Simulation summary

Experimentally, CSi (P63mc) has a band gap of 2.86 eV (8H, indirect, exciton gap). Calculations on 8H-CSi with an optimally tuned hybrid yield a computed band gap of 2.99 eV. Calculations on Al5Lu5MgO18Si (P-1, No. 2) with HSE06 yield a computed band gap of 7.32 eV. With G0W0 with spin-orbit coupling, we obtain for F3Ga6GeIO13 (Cm, No. 8) a computed band gap of 2.42 eV. With r2SCAN, we obtain for Al4Sb4Se9Zn9 (I-4, No. 82) a computed band gap of 1.50 eV. With HSE06, we obtain for Al4As4Be3Te3 (P63, No. 173) a computed band gap of 2.53 eV. Calculations on TmLuCl6 (C2) with r2SCAN (remark: 4f levels left out) yield a computed band gap of 5.52 eV. As measured, O2Ti (tetragonal) has a band gap of 3.1 eV. With HSE06, we obtain for O2Ti (Cmce, No. 64) a computed band gap of 3.56 eV. With HSE06, we obtain for alpha-FeO4P (P3121, No. 152) a computed band gap of 4.25 eV. With HSE06, we obtain for CaH8Mg3Ni2 (P-1, No. 2) a computed band gap of 2.06 eV. With r2SCAN, we obtain for B8Hf5Pb2 (P-6m2, No. 187) a computed band gap of 0.00 eV. Calculations on HfP2S6 (R3, No. 146) with HSE06 yield a computed band gap of 2.92 eV. With G0W0 with spin-orbit coupling, we obtain for Ga2SSe (P-3m1, No. 164) a computed band gap of 2.57 eV. With r²SCAN+rVV10, we obtain for In2S4Sr (Cccm, No. 66) a computed band gap of 2.70 eV. With HSE06, we obtain for BaFe2N4Sr2 (Immm, No. 71) a computed band gap of 1.51 eV. Calculations on MoSi62As (R3m) with HSE06 yield a computed band gap of 0.55 eV. With DD-r²SCANH with spin-orbit coupling, we obtain for CF12O2Te2 (C2/m, No. 12) a computed band gap of 8.72 eV.